[r²SCAN ΔSCF on r²SCAN+rVV10 geometries] hydroxylated α-Al₂O₃(0001) surface with 15.3 bridging OH groups per nm², surface Al atom (bonded to 5 O; 1.3 Å below the adsorbate-free surface's top heavy atom) beside the adsorbed product of the step OH* + CF3COOH → O2CCF3* + H2O, coverage 0.73 per nm² (remark: its lab check passed, but had no case like this; the product may have lower forms): Al 2p3/2 relative binding energy (substrate line set to zero) = 0.40 eV, ΔBE_initial(Al 2p3/2) vs. substrate peak = 0.22 eV, core-hole screening contribution to the Al 2p3/2 BE shift relative to the substrate signal = 0.18 eV
[r²SCAN ΔSCF on r²SCAN+rVV10 geometries] am-SiO₂ with a surface OH concentration of 4.1 per nm², Al atom (bonded to 3 C, and to O of the surface) of intact adsorbed AlMe3, coverage 0.69 per nm² (remark: not checked against measurements; one small patch, and a learned potential made the glass; the surface is metastable, as it has a lower form; at best metastable, as a reacted form is lower): EB(Al 2p3/2) − EB(Al 2p3/2, Al bonded to 3 C in gaseous AlMe3) = -1.64 eV, initial-state part of the Al 2p3/2 shift (relative to Al bonded to 3 C in gaseous AlMe3) = -0.84 eV, final-state (screening) part of the Al 2p3/2 shift (relative to Al bonded to 3 C in gaseous AlMe3) = -0.80 eV
[r²SCAN ΔSCF on r²SCAN+rVV10 geometries] bare AlN(10-10), Al atom (bonded to 2 C and Cl, and to N of the surface) of intact adsorbed AlMe2Cl, coverage 1.08 per nm² (remark: its lab check passed, but had no case like this; at best metastable, as a reacted form is lower): Al 2p3/2 relative binding energy (substrate line set to zero) = 2.00 eV, ΔBE_initial(Al 2p3/2) vs. substrate peak = 1.72 eV, core-hole screening contribution to the Al 2p3/2 BE shift relative to the substrate signal = 0.28 eV
[PBEsol ΔSCF on r²SCAN+rVV10 geometries] clean RuAl(110), surface Al atom (bonded to 6 Ru and 4 Al, and to Cl and Mo of the adsorbate; 0.2 Å below the adsorbate-free surface's top heavy atom) beside intact adsorbed MoO2Cl2, coverage 1.00 per nm² (remark: its lab check passed, but had no case like this; partly dissociated, with a bond stretched by over 18%; at best metastable, as a reacted form is lower): Al 2p3/2 relative binding energy (substrate line set to zero) = 0.57 eV
[RPBE ΔSCF on r²SCAN+rVV10 geometries] clean NiAl(110), surface Al atom (bonded to 6 Ni and 4 Al, and to C of the adsorbate; level with the adsorbate-free surface's top heavy atom) beside reacted GaMe3 (split into C2H6Ga (on Ni) and CH3 (on Al and Ni)), coverage 1.08 per nm² (remark: its lab check passed, but had no case like this; other products may be lower): Al 2p3/2 relative binding energy (substrate line set to zero) = 0.24 eV